formula, symmetry, functional, formation enthalpy [eV atom⁻¹]
AlGeLiTe4, "I-4, no. 82", DFT (r2SCAN), -0.49
cesium manganese(II) hexacyanoferrate(II), "Fm-3m, no. 225", DFT (r2SCAN), -0.28
MnTi2S6, P-3m1, DFT (r2SCAN), -1.26
NdFe2Ge2 (neodymium iron germanide), "I4/mmm, no. 139", DFT (r2SCAN), -0.46
intermetallic Sc4Mg3Cu, "P4/mmm, no. 123", vdW-DF-cx, -0.08
Gd2InO7Sb, "Imma, no. 74", DFT (r2SCAN), -2.72
Li2CuSb, F-43m, DFT (PBEsol), -0.43
Ba5Rh6O18 (barium rhodium oxide), "Im-3, no. 204", DFT (r2SCAN), -1.55